- cyclo[C(CHCH3)CHCHCHCH] adsorbed on Ir(211): rev-vdW-DF2 shortest interfacial C–Ir bond, adsorbate C to surface Ir 2.11 Å, d_max(C-C) within the adsorbate 1.51 Å